| Formula | Space group | Case | Method | Remark | Result |
|---|---|---|---|---|---|
| TiSi2O6 | C2 | - | mBJ | - | harmonic average of the effective mass of holes over crystal directions 3.572 m_0 |
| In2Al2PBi3 | Pmm2 | +2.25% shear strain between [001] and [100] | PBE | - | strain energy 1.363 meV per atom; shear stress component 0.588 GPa |
| Si4 Ta1 Ti1 | Amm2 | - | MS2 | - | N(E) within ~0.2 eV of EF 0.430 states/eV per atom |
| Ca3 O4 Zn1 | Pm-3m | - | LDA | - | calculated Eg 1.01 eV |
| ScNbN2I2 | P-6m2 | - | rev-vdW-DF2 | - | mean atomic volume 20.2 Å^3/atom |
| Al1 As3 Ga4 P2 | R3m | - | LDA | - | harmonic average of the effective mass of holes over crystal directions 0.160 m_0 |
| ScTaO4 | Cmc21 | +2.4% uniaxial strain along [100], other dimensions held | r2SCAN | - | calculated Eg^dir 4.012 eV |
| Al2 As1 Bi1 | P-4m2 | - | PBE | without LO-TO splitting | highest Γ-point phonon frequency 316 cm^-1 |
| Br1 Cl1 K2 O6 | R3m | +3.6% uniaxial strain along [1-100], other dimensions held | r2SCAN | - | calculated Eg^dir 4.867 eV |
| vacancy-ordered double perovskite cesium hexachlorotitanate | - | - | PBEsol | - | lowest Γ-point phonon frequency excluding acoustic modes (imaginary reported as negative) 49.27 cm^-1; average ε∞ 3.326; n∞ (orientational average) 1.824; linear birefringence (e-ray index minus o-ray index) 0.000 |
| ZrSiO4 (zirconium silicate) | F-43m | at 5 GPa | r2SCAN | - | CBM effective mass 0.66 m_0 |
| Hf2 N4 Nb1 Zr1 | Cmmm | - | PET-OMAD-S (machine-learned potential) | - | bulk elastic modulus 258 GPa |